zinc oxide (ZnO), B at the O position (B_O), charge state +3, off-site B (interstitial–vacancy-like), free-carrier scattering neglected, defect concentration 1×10²⁰ cm⁻³ | HSE06 (partly with r2SCAN force constants) + T-matrix and Boltzmann transport (remark: the same calculation in r2SCAN missed its lab check on dopants that give free carriers; the defect's scattering is probably a little low; from a small supercell, whose images affect the defect strongly; the longest shear waves are probably too slow; the force constants are rough) | mode-averaged phonon-defect scattering rate at ν = 0.5 THz: 0.36 ns⁻¹ | mode-averaged phonon-defect scattering rate at ν = 1 THz: 6.2 ns⁻¹
Ta-doped Mo(111) (one substitutional dopant, site 2.5 Å below the surface) | BEEF-vdW on rescaled rev-vdW-DF2 geometries (remark: the same calculation in rev-vdW-DF2 missed its lab check on pure metals) | Ta_Mo defect formation energy with chemical potentials from solid Ta and solid Mo: -0.33 eV | E_segr from a like site at 5.2 Å depth to this site (negative if exothermic): 0.05 eV
zircon-type hafnium silicate, vanadium at the Hf position | HSE (remark: this method missed its lab check on levels) | ZPL energy for electron capture by the 0 charge state: 4.70 eV | Franck–Condon shift for electron capture at charge 0: 1.34 eV | average vibrational quantum for electron capture by a centre of charge 0: 71 meV | lower bound on the Huang–Rhys factor S for electron capture in charge state 0: 18.8 | classical barrier for nonradiative electron capture in the 0 charge state: 2.11 eV | PL peak position for radiative electron capture by the 0 charge state: 3.36 eV
vacant O site near the boundary between non-crystalline La2O3 and non-crystalline SiO2, 5.9 Å into the amorphous SiO2 from interface 1, total charge 0, reaction: Si-Si + H2O → Si-OH + H-Si | HISS (remark: one path at one site in one model; not checked against measurements) | initial-state energy relative to the isolated neutral site and gas-phase H2O: -0.31 eV | energy of the transition state with respect to the neutral site plus free H2O: 1.00 eV | EFS − E(site⁰) − E(H2O, gas): -1.50 eV
surface reaction CH2CHCH2_ads → CH2CHCH_ads + H_ads on single-crystal Ir(100) | rev-vdW-DF2 (remark: not checked against measurements) | energy of reaction with all species adsorbed separately: -0.36 eV
amorphous ternary oxide containing indium and zinc in a mole ratio of 5 to 1, In atom (bonded to 5 O; 3.92 Å from the defect) at interstitial H (charge -1; as a hydroxyl; nearest metals In at 2.5 Å, In at 2.5 Å, In at 2.6 Å, In at 2.9 Å and In at 2.9 Å) | HSE06 on r2SCAN geometries (remark: such values missed their lab check, which had only other elements; a learned potential made the glass; the structure isn't a minimum in HSE06; it may ionize in a larger cell; metals trap two of the electrons, and in HSE06 such forms are almost never as stable as charge +1; includes a lasting rearrangement of the glass) | ¹¹⁵In quadrupole coupling C_Q (eQV_zz/h): 169 MHz
HfZrO4 in Pc, W on Hf's site, polar orthorhombic phase, Hf and Zr in alternate (001) planes, charge -2, spin 1, about C1 symmetry, nucleus: O with 1 Hf at 2.10 Å, 1 W at 2.10 Å and 2 Zr at 2.14 to 2.20 Å, 2.1 Å from the atom with the most spin | r2SCAN on HSE06 geometries (remark: this charge is never the stable one) | nuclear quadrupole coupling constant of ¹⁷O: -1.37 MHz | Voronoi atomic spin population ρ: 0.052 electrons
β-Si3N4(0001) with NH2 and NH coverages of 6.0 and 6.0 nm⁻², band of the wag of NH2 bonded to Hf and N (mixed with the N-N stretch of NH2 bonded to Hf and N; one mode per cell) at the reacting site after the step N-HfCl3* + N2H4 → N-HfCl2(NHNH2)* + HCl (earlier: HfCl4 binds at N-H and loses Cl as HCl), cell covering 1.5 square nanometres | rev-vdW-DF2 (remark: not checked against measurements; the product may have lower forms) | out-of-plane IR intensity per cell: 14 km/mol
titanium (Ti) in P63/mmc, hexagonal, free-standing [0001] NW (diameter 0.44 nm), temperature 300 K, axial current flow, 4 atoms in the 1D unit cell | PBEsol on rescaled r2SCAN geometries (remark: not checked against measurements; a lower magnetic state may have been missed) | G_ball (ΔEF = -0.2 eV): 2.79 G₀ | G_ball (ΔEF = -0.1 eV): 1.58 G₀ | G_ball (ΔEF = +0.1 eV): 1.61 G₀ | G_ball (ΔEF = +0.2 eV): 1.65 G₀
m-HfO2 (011) slab in vacuum (P21/c, 8 cation layers), O-to-N exchange at 3:2, 1× per face per 37 Å² cell | HSE06 on r2SCAN+rVV10 geometries (remark: not checked against measurements) | change in ionization potential relative to the bare film (from the bulk VBM, averaged over both surfaces): -1.10 eV
gallium nitride (GaN), Ge–Cd complex (Ge_Ga–Cd_Ga), charge 0, atom: Ge with 4 N at 1.83 to 1.90 Å, part of the defect | HSE06 ΔSCF on r2SCAN geometries (remark: such values missed their lab check) | Ge 2p core-level binding energy shift relative to substitutional Ge on the Ga site in charge state +1: -0.53 eV
gas-phase ion-pair formation e⁻ + ZrH(vinyl)3 → Zr(vinyl)3⁺ (rearranged) + H⁻ + e⁻ | CCSD(T)//ωB97X-D3(BJ) (remark: not checked against measurements) | 0 K thermochemical limit for the reaction: 8.16 eV
ZrCl4 adsorbed on low-cristobalite SiO2(101) with a surface NH2 density of 4.9 nm⁻², 0.61 intact molecules per nm² | RPBE-D3//r2SCAN+rVV10 (remark: not checked against measurements; the surface is metastable, as it has a lower form) | ΔE_ads (negative means binding): -1.36 eV
F at the Cu(111)/Ta2N(0001) coincidence interface (trigonal Ta2N, Ta-terminated), area per solute 0.72 nm², supercell with 13:9 surface cells, rotation angle 13.9°, in-plane strains in Ta2N of -1.2% and -1.2% | GGA-PBEsol (remark: the same calculation in r2SCAN missed its lab check; an idealized interface, with no sites tried inside the Ta2N; the conductor would break within itself first) | ΔW_sep per solute atom (Rice-Wang), solute on the Ta2N fracture surface, negative for embrittlement: -2.97 eV
nickel monoaluminide (NiAl) in Pm-3m, cubic, vacancy-mediated Sc diffusion, Al-site substitutional–vacancy pair, vacancy also on the Al site | PBEsol on r2SCAN geometries (remark: the same calculation in r2SCAN missed its lab check; an upper bound) | Ea for diffusion at constant cv: 1.81 eV
F-covered bixbyite In2O3(111) with 3.4 F atoms per nm², ligand transfer F* + Zn(CH3)2 → CH3* + ZnF(CH3), which hands CH3 to a top In atom (originally bonded to 3 O and 3 F), simulation cell with a 1.78 nm² cross-section parallel to the surface | ωB97M-V//r2SCAN+rVV10 (remark: r2SCAN+rVV10 missed its lab check on barriers; a higher saddle may lie on the way; the barrier may be largely the molecule's release from another site; the reagent may bind far more strongly at the surface's O) | activation barrier relative to the adsorbed state: 1.10 eV | effective barrier including desorption, defined as the largest rise from any state to a later state: 1.74 eV
bare Si0.5Ge0.5(100) in the p(2×2) buckled-dimer reconstruction, I atom (bonded to Si, and to Si of the surface) of intact adsorbed SiH2I2, coverage 0.82 × 10¹⁴ cm⁻² | HSE06 ΔSCF on r2SCAN+rVV10 geometries (remark: not checked against measurements; one random arrangement of the alloy; at best metastable, as a reacted form is lower) | I 3d5/2 binding energy shift relative to I bonded to Si in gas-phase SiH2I2: -0.77 eV
aluminum nitride (AlN), Y–Be complex (Y_Al–Be_Al), charge 0, spin 1/2, about C1 symmetry, nucleus: Al with 4 N at 1.88 to 1.90 Å, 4.37 Å from the atom with the most spin | PBEsol on HSE06 geometries (remark: the isotropic part lacks core polarization) | isotropic ²⁷Al HFCC: 13.9 MHz | ²⁷Al dipolar hyperfine coupling b (A∥ = a_iso + 2b): 4.45 MHz
adsorbed CoH(PF3)4 on the Si-terminated (111) surface of CoSi2 at a preadsorbed Si coverage of 16.1 atoms nm⁻², 1.49 nm² of surface per periodic cell | rev-vdW-DF2 | Bader net charge Q_ads: -0.16 e | work function change upon adsorption, ΔΦ: -0.02 eV | ω_max of the adsorbate (harmonic): 1791 cm⁻¹
bulk ZrF4 in C2/c, etch reaction ZrF4(s) + DME(g) → ZrF4(DME)(g) (DME = 1,2-dimethoxyethane) | HSE06-D3(BJ)//r2SCAN+rVV10 (remark: only r2SCAN+rVV10 has a lab check's verdict) | overall reaction energy, normalized per atom removed: 1.09 eV
3C-silicon carbide in F-43m, cubic, Co at the Si position (Co_Si), total spin moment of 4 μB in the -1 charge state and 3 μB in the -2 charge state | r²SCAN (remark: the spin is unsure; such energies were too low in their lab check) | E_abs for electron photoemission to the conduction band from q = -2 (vertical): 0.21 eV | vertical optical emission energy, defect to valence band, charge -2 before capture: 1.51 eV
amorphous phase of Na2Si2O5, reaction Na-O + NH3 → Na-NH2 + H-O of one molecule with one Na-O bond, attack at Na in 5-fold O coordination, breaking a typical 2.24 Å bond to O, which has 1 Si and 3 Na nearest neighbors and bond angles of 86°, 116° and 120° with that bond | PBE0-D3(BJ) on r2SCAN+rVV10 geometries (remark: a learned potential made the glass) | theoretical Eg (Γ point, unreacted cell without the molecule): 6.20 eV | theoretical reactant-state energy gap of the cell at the Gamma point (molecule alongside): 5.99 eV
Ni(CH3N(CH2)CH2CH2N(CH3)CH3) on the Al-terminated Ni2Al3(10-11) surface | RPBE//rev-vdW-DF2 (remark: the same calculation in rev-vdW-DF2 missed its lab check) | E_form using solid Ni and CH4, NH3 and H2 gases as references: 6.61 eV
gaseous SeO2Br, name: bromodioxoselenium | binary-encounter-Bethe (BEB) theory on Hartree-Fock orbitals with an ωB97M-V threshold (remark: this method missed its lab check; its ionization threshold is unsure) | σ_max (total electron-impact ionization): 8.85 Å²
vacant O site near the boundary between non-crystalline HfO2 and non-crystalline Al2O3, layer: amorphous Al2O3, distance from interface 1: 5.0 Å, bonded atoms: 3 Al, Fermi level: VBM of a-HfO2, reference: O2 molecules | HSE (remark: one site in one model; includes a wider rearrangement of the stack; a lower state of another sort isn't counted; not converged with the cell's size; an unsure charge correction; a lower structure may be missing; not checked against measurements) | defect formation energy in charge state +2: -0.36 eV
a shorted capacitor of wurtzite Ga0.67Sc0.33N (0001) between C-ended TiC(111) electrodes, 8 cation planes thick, ordered alloy with zigzag chains of the rarer cation, rock-salt TiC strained to fit the film, single domain, at the interface that the polarization points toward | r2SCAN+rVV10 (remark: not checked against measurements; the electrode is strained by up to 6.3%; an electrode reconstructed; an interface reacted) | surface density of contacts between the film's Ga and the electrode's C: 7.0 per nm² | smallest interatomic separation between film-side Ga and electrode-side C: 2.02 Å | mean contact distance d(Ga_film–C_electrode): 2.04 Å | surface density of contacts between the film's Sc and the electrode's C: 7.0 per nm² | smallest interatomic separation between film-side Sc and electrode-side C: 2.51 Å | mean contact distance d(Sc_film–C_electrode): 2.52 Å
substitutional Mo on the Al site near the interface of amorphous Al2O3 on monolayer MoS2, site in the amorphous Al2O3 film, 2.3 Å off interface 1, CN = 4 (O) | HSE06+D3(BJ) (remark: one site in one model; this method missed its lab check) | isotropic HFCC (95Mo) of the atom with the largest spin population, charge state +2: 116.6 MHz
F (interstitial) at the CoSi2(111)∥Ru(0001) coincidence interface (CoSi2 termination: Si), most stable site, one solute atom per 0.86 nm², matched at 7:13 surface cells, rotated by 5.2°, Ru strained by 2% and 2% | r²SCAN (remark: an idealized interface, with no sites tried inside the Ru) | Voronoi volume of the F solute: 16.1 Å3
amorphous ternary oxide containing indium and gallium in a mole ratio of 3 to 1, O atom (bonded to 4 In; 3.55 Å from the defect) at an O vacancy (charge +2; the missing O was bonded to 4 In; nearest metals In at 2.1 Å, In at 2.2 Å, In at 2.4 Å, In at 2.6 Å and In at 3.5 Å) | HSE06 on r2SCAN geometries (remark: such values missed their lab check; a learned potential made the glass; the structure isn't a minimum in HSE06) | ¹⁷O quadrupolar coupling constant C_Q: -1.93 MHz
amorphous oxide with a metal composition of In:Ga:Zn = 1:3:2, O atom (neighbours Ga at 1.84 Å (which has 3 O), Ga at 1.88 Å (4 O), Zn at 2.02 Å (4 O); 3.26 Å from the defect) at an O vacancy with one H 3.9 Å away (charge 0; as H on metal; the missing O was bonded to 2 Ga and 1 Zn; the metals nearest to the vacant site are Zn at 1.4 Å, Ga at 1.9 Å, Ga at 2.3 Å, Zn at 3.1 Å and Zn at 3.7 Å) | HSE06 on r2SCAN geometries (remark: not checked against measurements; a learned potential made the glass; this form is never the stable one in HSE06) | one-third of the trace of the ¹⁷O hyperfine tensor: -34.0 MHz | ¹⁷O hyperfine principal value (smallest in magnitude): -23.4 MHz | ¹⁷O HFC tensor principal value of intermediate magnitude: -23.8 MHz | largest-magnitude ¹⁷O A-tensor principal component: -54.9 MHz
IGZO (InGaZnO4) in P2/m, monoclinic, N–Li complex (N_O–Li_Zn), cation-ordered structure, O site coordinated by 2 Ga + 2 Zn, average distance 2.03 Å, total magnetic moment 2 μB for q = +2 and 1 μB for q = +1, metastable configuration for q = +2 | DD-r2SCAN (remark: one charge is never the lowest (negative U); such values missed their lab check) | 0 K emission peak width (FWHM) for capture of a CBM electron by the +2 charge state: 0.50 eV
amorphous phase of GeSe, reaction Ge-Ge + HCl → Ge-Cl + H-Ge of one molecule with one Ge-Ge bond, at one 2.52 Å bond picked as typical, with the attacked Ge bonded to 4 Ge, and the leaving Ge to 2 Se and 2 Ge at angles of 85°, 114° and 120° to the bond | rev-vdW-DF2 on r2SCAN+rVV10 geometries (remark: barely checked against measurements; a learned potential made the glass; other bonds change too; probably about 0.2 eV too low, to judge by coupled cluster on molecules) | ETS (vs. free gas + empty glass): 1.61 eV | Ea (from the molecule's lowest state next to the bond): 1.02 eV